Crystal & Functional & C-C distance in the transition state (breaking bond) [Å] & Magnitude of the transition state's imaginary frequency (rigid slab) [cm-1] & Net Bader charge on the adsorbate in the transition state [e] & Zero-point correction to the forward barrier [eV] \\
\hline
Ni2Al3(10-11), Al-terminated: cyclo[CCCHCHCH]* → CHCHCHCC* & rev-vdW-DF2 & 2.36 & 347 & -2.76 & -0.11 \\